Simulation summary

compound; symmetry; system; theory; Tr(κ_L)/3 at 300 K (BTE, ML interatomic potential) [W/(m K)]; κ_L along the highest-κ_L direction (BTE, MLIP, 300 K) [W/(m K)]; lowest directional lattice thermal conductivity at 300 K from the Boltzmann transport equation with a machine-learning interatomic potential [W/(m K)]; ratio of maximum to minimum directional lattice thermal conductivity at 300 K from the Boltzmann transport equation with a machine learning interatomic potential; isotropic average of κ_l at 300 K in the absence of isotopic disorder (MLFF-based Boltzmann transport calculation) [W/(m K)]; MLIP-BTE average phonon linewidth normalized by frequency at 300 K [%]
ZrW₂N₄; #60; temperature: 300; Boltzmann equation in PET-MAD, on a structure that the potential relaxed and DFT didn't; 21.93; 30.56; 9.59; 3.19; 23.76; 0.36